r2SCAN predicts that V5Se8 (C2/m) has a 3d-projected electron count per V site in the occupied bands of 3.7, a band center ε_3d − E<sub>F</sub> of occupied V states of -2.14 eV, a 4p-projected electron count per Se site in the occupied bands of 4.5 and a band center ε_4p − E<sub>F</sub> of occupied Se states of -3.33 eV.
r2SCAN gives InZnAg (P3m1, #156) a 5p-projected electron count per In site in the occupied bands of 2.4 and a band center ε_5p − E<sub>F</sub> of occupied In states of -3.83 eV.
r²SCAN+rVV10 gives Rb2VTe3 (P-1) a 4p-projected electron count per Rb site in the occupied bands of 6.0, an occupied Rb 4p band centre relative to the VBM of -11.17 eV, a 3d-projected electron count per V site in the occupied bands of 3.8, an occupied V 3d band centre relative to the VBM of -1.62 eV, a 5s-projected electron count per Te site in the occupied bands of 1.8 and an occupied Te 5s band centre relative to the VBM of -10.27 eV.
r2SCAN gives Rb2BaZn3F12 (R-3m) a 4p-projected electron count per Rb site in the occupied bands of 6.0, a band center ε_4p − E<sub>F</sub> of occupied Rb states of -7.58 eV, a 5p-projected electron count per Ba site in the occupied bands of 5.9, a band center ε_5p − E<sub>F</sub> of occupied Ba states of -9.11 eV, a 3d-projected electron count per Zn site in the occupied bands of 9.7 and a band center ε_3d − E<sub>F</sub> of occupied Zn states of -4.38 eV.
r2SCAN gives ZnCu<sub>4</sub>Ni<sub>4</sub> (I4/mmm, #139) a 3d-projected electron count per Ni site in the occupied bands of 8.9, a band center ε_3d − E<sub>F</sub> of occupied Ni states of -1.68 eV, a 3d-projected electron count per Cu site in the occupied bands of 9.8, a band center ε_3d − E<sub>F</sub> of occupied Cu states of -3.03 eV, a 3d-projected electron count per Zn site in the occupied bands of 10 and a band center ε_3d − E<sub>F</sub> of occupied Zn states of -7.49 eV.
r2SCAN gives Np<sub>2</sub>PdNaSe<sub>4</sub> (Cmcm, #63) a 4d-projected electron count per Pd site in the occupied bands of 9.2, a band center ε_4d − E<sub>F</sub> of occupied Pd states of -2.41 eV, a 6d-projected electron count per Np site in the occupied bands of 2.1, a 5f-projected electron count per Np site in the occupied bands of 4.1, a band center ε_5f − E<sub>F</sub> of occupied Np states of -0.84 eV and a 4p-projected electron count per Se site in the occupied bands of 4.5.
r2SCAN predicts that SnY<sub>6</sub>S<sub>5</sub> (C2/m, #12) has a 4d-projected electron count per Y site in the occupied bands of 2.1, a 5s-projected electron count per Sn site in the occupied bands of 1.3, a band center ε_5s − E<sub>F</sub> of occupied Sn states of -7.86 eV, a 5p-projected electron count per Sn site in the occupied bands of 3.2, a band center ε_5p − E<sub>F</sub> of occupied Sn states of -2.02 eV and a 3p-projected electron count per S site in the occupied bands of 4.7.
r²SCAN+U gives V<sub>2</sub>O<sub>4</sub>F (Cc, #9) a 3d-projected electron count per V site in the occupied bands of 2.9, an occupied V 3d band centre relative to the VBM of -4.14 eV, a 2p-projected electron count per O site in the occupied bands of 4.7, an occupied O 2p band centre relative to the VBM of -3.57 eV, a 2p-projected electron count per F site in the occupied bands of 5.5 and an occupied F 2p band centre relative to the VBM of -5.76 eV.
r²SCAN+rVV10 gives C<sub>6</sub>H<sub>9</sub>N<sub>2</sub>O<sub>5</sub>P (Cc, #9) a 2p-projected electron count per C site in the occupied bands of 2.7, an occupied C 2p band centre relative to the VBM of -4.93 eV, a 1s-projected electron count per H site in the occupied bands of 0.6, an occupied H 1s band centre relative to the VBM of -6.45 eV, a 3p-projected electron count per P site in the occupied bands of 1.1 and an occupied P 3p band centre relative to the VBM of -5.03 eV.
r2SCAN predicts that CaZrP<sub>2</sub>O<sub>8</sub> (Pnma, #62) has a 4d-projected electron count per Zr site in the occupied bands of 1.7, an occupied Zr 4d band centre relative to the VBM of -3.88 eV, a 3p-projected electron count per P site in the occupied bands of 1.0, an occupied P 3p band centre relative to the VBM of -4.96 eV, a 2p-projected electron count per O site in the occupied bands of 5.0 and an occupied O 2p band centre relative to the VBM of -2.66 eV.
r2SCAN predicts that Ga<sub>2</sub>Co<sub>2</sub>La<sub>2</sub>C (C2/m, #12) has a 4s-projected electron count per Ga site in the occupied bands of 1.2, a band center ε_4s − E<sub>F</sub> of occupied Ga states of -6.46 eV, a 4p-projected electron count per Ga site in the occupied bands of 2.2, a band center ε_4p − E<sub>F</sub> of occupied Ga states of -2.12 eV, a 2p-projected electron count per C site in the occupied bands of 3.1 and a band center ε_2p − E<sub>F</sub> of occupied C states of -3.77 eV.
r2SCAN gives RuMg<sub>3</sub>Y (P2<sub>1</sub>/m, #11) a 4d-projected electron count per Y site in the occupied bands of 2.3, a band center ε_4d − E<sub>F</sub> of occupied Y states of -1.80 eV, a 4d-projected electron count per Ru site in the occupied bands of 7.9 and a band center ε_4d − E<sub>F</sub> of occupied Ru states of -1.67 eV.
r2SCAN predicts that InZnGd (P6<sub>3</sub>/mmc, #194) has a 5s-projected electron count per In site in the occupied bands of 1.3, a band center ε_5s − E<sub>F</sub> of occupied In states of -6.01 eV, a 5p-projected electron count per In site in the occupied bands of 2.8 and a band center ε_5p − E<sub>F</sub> of occupied In states of -2.16 eV.
r²SCAN+rVV10 predicts that U<sub>3</sub>PbRb<sub>4</sub>S<sub>12</sub> (Im-3m, #229) has a 5f-projected electron count per U site in the occupied bands of 2.8, an occupied U 5f band centre relative to the VBM of -1.55 eV, a 3p-projected electron count per S site in the occupied bands of 4.4 and an occupied S 3p band centre relative to the VBM of -2.03 eV.
r2SCAN gives SnCaBa (Pnma, #62) a 5p-projected electron count per Ba site in the occupied bands of 6.0, an occupied Ba 5p band centre relative to the VBM of -13.90 eV, a 5s-projected electron count per Sn site in the occupied bands of 1.7, an occupied Sn 5s band centre relative to the VBM of -6.28 eV, a 5p-projected electron count per Sn site in the occupied bands of 4.5 and an occupied Sn 5p band centre relative to the VBM of -0.84 eV.
r²SCAN+rVV10 predicts that Ga<sub>2</sub>PdBa<sub>8</sub> (C2/m, #12) has a 5p-projected electron count per Ba site in the occupied bands of 6.0, a band center ε_5p − E<sub>F</sub> of occupied Ba states of -14.44 eV, a 4d-projected electron count per Pd site in the occupied bands of 9.7, a band center ε_4d − E<sub>F</sub> of occupied Pd states of -3.20 eV, a 4s-projected electron count per Ga site in the occupied bands of 1.8 and a band center ε_4s − E<sub>F</sub> of occupied Ga states of -5.57 eV.